First-principles data

- α-cristobalite SiO2(101) with 4.9 single silanols per nm², N atom (in C6H15HfN2; bonded to 2 C and Hf; accepting an H bond from O) of the adsorbed product of the step O-Hf(NEtMe)3* → O-Hf(NEtMe)(NMeCHMe)* + HNEtMe (earlier: Hf(NEtMe)4 binds at O-H and loses NEtMe as HNEtMe), coverage 0.61 per nm²: HSE06 ΔSCF on r²SCAN+rVV10 geometries (remark: not checked against measurements; the product may have lower forms) core-level N 1s binding-energy shift (relative to N bonded to 2 C and Hf in gaseous Hf(NEtMe)4) 0.40 eV
- amorphous Si3N4 with 4.3 NH2 and 4.3 NH per nm², N atom (in C6H18HfN3; bonded to 2 C and Hf, and to Si of the surface) of the adsorbed product of the step N-H* + Hf(NMe2)4 → N-Hf(NMe2)3* + HNMe2, coverage 0.86 per nm²: PBEsol ΔSCF on r²SCAN+rVV10 geometries (remark: not checked against measurements; one small patch, and a learned potential made the glass; the surface is metastable, as it has a lower form; the product may have lower forms) core-level N 1s binding-energy shift (relative to N bonded to 2 C and Hf in gaseous Hf(NMe2)4) -0.41 eV